First-principles data

When a substitutional Pb impurity at the Ga site in Fe4Ir2GaGe (P-4m2) (on 1 of 4 sublattice sites) is calculated with r²SCAN, the density of states within about 0.4 eV of the Fermi level is 0.543 states/eV per atom, the spin polarisation near the Fermi level is -27.27 % and the largest spin moment on one atom is 3.037 μB. We ran HISS on a neutral N interstitial in Hf4IrZn3 (Pmmm) (32-atom cell) and found that its density of states within about 0.4 eV of the Fermi level is 0.353 states/eV per atom. When a substitutional As impurity at the Ir site in A15 V3Ir (on 1 of 8 sublattice sites) is calculated with HISS, the density of states within about 0.4 eV of the Fermi level is 0.475 states/eV per atom. When a neutral Mo antisite on the Zr site in Zr2MoAu (P4/mmm) (supercell of 32 atoms) is calculated with r²SCAN, the density of states within about 0.4 eV of the Fermi level is 0.753 states/eV per atom. We ran LDA on a substitutional Nb impurity at the Mo site (site 2 of 4) in Ta2Mo3 (P4/mmm) (with 16.7% niobium) and found that its density of states within about 0.4 eV of the Fermi level is 0.755 states/eV per atom. We ran r²SCAN on a substitutional In impurity at the Al site in LaRhAl4Si2 (P4/mmm) (on 1 of 16 sublattice sites) and found that its density of states within about 0.4 eV of the Fermi level is 0.288 states/eV per atom. When a substitutional Ga impurity at the Sn site (site 2 of 3) in La2IrSn8 (Cmmm) (on 1 of 24 sublattice sites) is calculated with HSE, the density of states within about 0.4 eV of the Fermi level is 0.317 states/eV per atom. When a neutral Nb vacancy (14-fold site) in Nb8Pd (I4/mmm) (27-atom cell) is calculated with vdW-DF-cx, the density of states within about 0.4 eV of the Fermi level is 0.992 states/eV per atom. We ran HSE on a substitutional Ga impurity at the Ge site (next to 5 Ge, 2 Ta and 3 W) in Ta2WGe6 (C222) (on 1 of 24 sublattice sites) and found that its density of states within about 0.4 eV of the Fermi level is 0.241 states/eV per atom. We ran HSE on a substitutional Y impurity at the Hf site in HfTa3C2 (P-3m1) (on 1 of 6 sublattice sites) and found that its density of states within about 0.4 eV of the Fermi level is 0.378 states/eV per atom. We ran GGA-PBEsol on a substitutional Cu impurity at the Mn site (next to 3 Mn, 12 Ni and 1 Sc) in ScMn3Ni8 (P3m1) (on 1 of 9 sublattice sites) and found that its density of states within about 0.4 eV of the Fermi level is 0.940 states/eV per atom, its spin polarisation near the Fermi level is -31.51 %, its net spin moment of the cell is 39 μB and its largest spin moment on one atom is 3.657 μB. We ran BEEF-vdW on Sr2PdGa10 (I4/mmm) and found that its density of states within about 0.4 eV of the Fermi level is 0.292 states/eV per atom. We ran HSE on a substitutional Hf impurity at the Ti site in Ti2Co3Si (P63/mmc) (on 1 of 12 sublattice sites) and found that its density of states within about 0.4 eV of the Fermi level is 0.573 states/eV per atom. We ran r²SCAN on Zr5Sn3P (P63/mcm) and found that its density of states within about 0.4 eV of the Fermi level is 0.489 states/eV per atom. When a substitutional Al impurity at the Pt site in moncheite (platinum ditelluride) (on 1 of 9 sublattice sites) is calculated with r2SCAN-L, the density of states within about 0.4 eV of the Fermi level is 0.327 states/eV per atom. We ran WC on Zr4CuP (P4/mcc) and found that its density of states within about 0.4 eV of the Fermi level is 0.934 states/eV per atom. When a substitutional Se impurity at the S site (site 2 of 7) in TiSn3S7Te (P3m1) (on 1 of 21 sublattice sites) is calculated with r²SCAN, the density of states within about 0.4 eV of the Fermi level is 0.269 states/eV per atom. When Ca2Ru3CoGe4 (P-4m2) is calculated with r²SCAN, the density of states within about 0.4 eV of the Fermi level is 0.534 states/eV per atom. When a neutral Ge antisite on the Mn site (next to 8 Mn and 4 Si) in ordered Mn3Ge0.5Si0.5 (P4/mmm) (supercell of 32 atoms) is calculated with r²SCAN (remark: doubtful: the cells may be in different spin or electronic states, so their differences needn't come from the stated change), the density of states within about 0.4 eV of the Fermi level is 0.633 states/eV per atom, the spin polarisation near the Fermi level is -35.11 %, the net spin moment of the cell is 60.25 μB and the largest spin moment on one atom is 3.459 μB. When LaPdTl (P31m) is calculated with HSE, the density of states within about 0.4 eV of the Fermi level is 0.536 states/eV per atom. When a substitutional As impurity at the Sn site in Zr6IrSn2 (P-62m) (on 1 of 6 sublattice sites) is calculated with HSE, the density of states within about 0.4 eV of the Fermi level is 0.700 states/eV per atom. When SrCo3B2 (P6/mmm) is calculated with r²SCAN, the density of states within about 0.4 eV of the Fermi level is 0.395 states/eV per atom. When a neutral Co vacancy (next to 8 Co and 4 Cu) in Co5NiCu2 (Pmm2) (32-atom cell) is calculated with r2SCAN+rVV10, the density of states within about 0.4 eV of the Fermi level is 0.829 states/eV per atom, the spin polarisation near the Fermi level is -66.46 %, the net spin moment of the cell is 37.84 μB and the largest spin moment on one atom is 1.974 μB. When neutral B in an interstitial position in ScZnIn2 (P4/mmm) (supercell of 32 atoms) is calculated with r²SCAN, the density of states within about 0.4 eV of the Fermi level is 0.349 states/eV per atom.